Formula  Symmetry  System  Functional  Computed minimum direct energy gap [eV]
rhombohedral AlBN2  R3m, #160  (0001)-plane biaxial strain: -2%  PBEsol  3.686